Relaxed structures from a DFT study of these cases:
- bis(ethylcyclopentadienyl)ruthenium adsorbed on a full inhibitor layer of ethanol (bound by EtOH + OH* → C2H5O* + H2O; 3.4 per nm²) on amorphous MoO3 with 4.1 OH per nm² (a model of molybdenum's native oxide)
- the reaction Ru(EtCp)2 → C14H17Ru* + H* (by C-H scission; Ru(EtCp)2 = bis(ethylcyclopentadienyl)ruthenium) at a full inhibitor layer of ethanol (bound by EtOH + OH* → C2H5O* + H2O; 3.4 per nm²) on amorphous MoO3 with 4.1 OH per nm² (a model of molybdenum's native oxide)
- the reaction O-H* + Ru(EtCp)2 → O-Ru(EtCp)* + EtCpH (Ru(EtCp)2 = bis(ethylcyclopentadienyl)ruthenium) at a full inhibitor layer of ethanol (bound by EtOH + OH* → C2H5O* + H2O; 3.4 per nm²) on amorphous MoO3 with 4.1 OH per nm² (a model of molybdenum's native oxide)
- the reaction [C2H5O]* + Ru(EtCp)2 → EtCp* + [C2H5O]Ru(EtCp) (Ru(EtCp)2 = bis(ethylcyclopentadienyl)ruthenium) at a full inhibitor layer of ethanol (bound by EtOH + OH* → C2H5O* + H2O; 3.4 per nm²) on amorphous MoO3 with 4.1 OH per nm² (a model of molybdenum's native oxide)
- bis(ethylcyclopentadienyl)ruthenium adsorbed on a full inhibitor layer of ethanol (bound by EtOH + OH* → C2H5O* + H2O; 3.4 per nm²), less one molecule per cell, on amorphous MoO3 with 4.1 OH per nm² (a model of molybdenum's native oxide)
- the reaction Ru(EtCp)2 → C14H17Ru* + H* (by C-H scission; Ru(EtCp)2 = bis(ethylcyclopentadienyl)ruthenium) at a full inhibitor layer of ethanol (bound by EtOH + OH* → C2H5O* + H2O; 3.4 per nm²), less one molecule per cell, on amorphous MoO3 with 4.1 OH per nm² (a model of molybdenum's native oxide)
- the reaction O-H* + Ru(EtCp)2 → O-Ru(EtCp)* + EtCpH (Ru(EtCp)2 = bis(ethylcyclopentadienyl)ruthenium) at a full inhibitor layer of ethanol (bound by EtOH + OH* → C2H5O* + H2O; 3.4 per nm²), less one molecule per cell, on amorphous MoO3 with 4.1 OH per nm² (a model of molybdenum's native oxide)
- the reaction [C2H5O]* + Ru(EtCp)2 → EtCp* + [C2H5O]Ru(EtCp) (Ru(EtCp)2 = bis(ethylcyclopentadienyl)ruthenium) at a full inhibitor layer of ethanol (bound by EtOH + OH* → C2H5O* + H2O; 3.4 per nm²), less one molecule per cell, on amorphous MoO3 with 4.1 OH per nm² (a model of molybdenum's native oxide)

They can include metastable forms and reference structures, such as a clean host or a free molecule. Learned potentials proposed many of the starting structures, and made any amorphous part.

A slab (C22H40Mo24O75Ru, net moment 2 μB), relaxed in r2SCAN+rVV10 with the first 43 atoms held:
162
Lattice="13 0 0 -6.5 11.2583 0 0 0 30" pbc="T T F"
O -2.151 4.494 6
O -0.95 9.185 7.229
O 8.567 1.091 7.396
Mo -2.117 4.834 7.626
O -1.539 6.527 7.747
O 6.435 5.624 7.984
O 9.152 5.327 8.115
O -0.499 4.087 8.322
O 10.257 3.019 8.43
O 5.813 8.746 8.506
O 2.169 2.164 8.592
O 3.189 4.625 8.637
Mo -1.074 8.255 8.609
O 0.763 7.199 8.722
Mo 8.963 1.84 8.828
O 2.924 8.847 8.979
O 7.749 3.328 9.081
Mo 7.602 5.463 9.164
O -2.623 8.65 9.317
O 4.824 2.537 9.488
Mo 2.947 3.269 9.6
O 0.022 9.267 9.84
O 9.829 0.616 9.915
O -0.38 1.605 9.937
O 7.693 7.056 9.885
Mo 1.635 8.255 9.87
Mo -0.291 3.282 9.985
O -5.095 9.765 10.029
O 7.378 1.193 10.089
Mo 6.277 8.704 10.109
O -2.503 11.09 10.23
Mo 6.331 2.698 10.397
O 1.331 3.843 10.587
O 6.424 4.612 10.554
O -1.199 6.78 10.633
O 5.244 7.024 10.683
O 5.21 9.742 10.908
Mo -3.538 9.984 10.949
O 9.081 5.018 10.977
O -1.529 3.874 11.064
O 2.178 7.141 11.236
O 3.85 4.557 11.278
O 2.118 9.838 11.312
O 3.016 2.057 11.45
Mo 9.042 0.245 11.626
O 9.119 2.456 11.672
Mo 4.887 5.768 11.914
O -2.734 8.574 11.961
O 5.96 2.442 12.052
Mo 9.717 4.039 12.25
Mo -1.499 7.247 12.256
O 7.146 8.221 12.431
O -4.093 10.897 12.351
O 10.327 0.181 12.693
O 0.172 7.792 12.684
O 7.563 0.575 12.812
O -2.126 5.753 12.953
Mo 2.725 1.693 13.124
O 0.816 1.976 13.051
O 3.871 6.725 13.094
O 5.964 5.108 13.188
Mo 1.96 7.143 13.209
O 11.046 3.052 13.533
O 4.524 0.742 13.579
O 8.551 4.377 13.568
Mo 6.265 1.174 13.943
O 3.266 3.091 13.892
O 1.426 5.703 13.903
Mo 7.173 8.306 14.163
Mo -0.563 2.222 14.285
O -1.735 8.109 14.363
O 2.153 8.355 14.415
O 6.507 2.819 14.631
O -4.4 9.104 14.745
Mo 7.101 4.687 14.825
O 5.762 9.243 14.753
H -2.246 10.812 14.837
O 2.175 0.771 14.941
O 7.233 6.643 14.891
O 11.937 0.729 15.059
H 2.867 9.484 15.12
O 6.593 0.18 15.263
O 0.003 3.235 15.514
H -2.63 4.968 15.63
O 3.386 10.192 15.624
O -2.404 10.457 15.741
H 3.191 4.621 15.929
H -1.192 5.958 15.88
Mo -2.214 8.44 15.994
O 8.193 4.252 16.285
C -2.151 5.665 16.32
H 3.796 7.227 16.349
O -3.041 6.815 16.419
Mo 5.04 10.245 16.375
Mo -4.261 11.046 16.426
C 2.713 5.29 16.632
O 5.906 4.777 16.668
O -5.979 10.621 16.68
C 3.004 6.676 16.83
H 8.137 1.12 16.893
O -0.802 8.389 16.908
H 4.991 4.964 16.989
O 5.101 8.865 17.336
O -3.649 9.282 17.316
H 10.814 2.241 17.387
H 1.533 9.238 17.411
H -0.476 1.802 17.541
H 1.148 3.977 17.52
C 1.599 4.954 17.453
H 5.734 1.359 17.603
H -1.126 4.34 17.618
O 11.194 0.258 17.667
O 2.592 0.882 17.658
C -1.938 5.063 17.683
C 2.052 7.218 17.754
C 11.521 1.61 17.937
H 8.206 7.674 17.899
H -0.193 10.975 17.859
C 7.866 1.178 17.952
Mo 7.268 4.133 17.978
H 10.167 4.571 18.054
C 1.186 6.142 18.129
C 6.433 0.751 18.184
C 1.954 8.636 18.225
C -4.404 8.595 18.336
O 8.085 2.526 18.4
H -1.652 5.835 18.397
H 2.963 9.014 18.403
H 8.569 0.557 18.512
H -5.245 9.235 18.612
O 7.982 5.404 18.803
Ru 3.186 5.652 18.765
H 0.376 6.219 18.834
O 5.779 3.838 19.111
H 6.168 0.832 19.239
H -2.677 7.676 19.229
H 0.057 8.574 19.279
C 11.455 1.866 19.425
H 3.503 2.249 19.443
H 5.828 6.69 19.536
C -3.516 8.309 19.522
C 1.104 8.807 19.478
H -1.265 2.9 19.631
C 4.893 4.65 19.696
H 10.445 1.704 19.805
H 1.15 9.836 19.84
C 5.018 6.068 19.884
H -3.126 9.235 19.947
H 12.145 1.208 19.955
C 3.675 4.179 20.298
H -4.086 7.779 20.286
H 1.454 8.153 20.28
C 3.257 2.75 20.381
H 2.17 2.699 20.483
C 3.887 6.476 20.647
C 3.075 5.324 20.906
H 3.682 7.484 20.974
H 5.02 2.065 21.445
C 3.934 2.027 21.548
H 2.147 5.317 21.459
H 3.633 0.978 21.58
H 3.673 2.487 22.503
